Compound, System, Method, Remark, log10(k/s⁻¹) from the adsorbed state at 300 °C, log10(k/s⁻¹) from the adsorbed state at 400 °C
α-cristobalite SiO2(101) at a hydroxyl coverage of 4.9 nm⁻² (one OH per silanol Si), "reaction O-B(NMe2)2* + H2O → O-B(NMe2)(OH)* + HNMe2 (co-reactant's ligand exchange; following O-H* + B(NMe2)3 → O-B(NMe2)2* + HNMe2; the grafted B is bonded to one O of the surface), 1.63 nm² supercell", transition-state theory on r2SCAN+rVV10, this method missed its lab check on barriers; a lower path may exist, 5.1, 6.2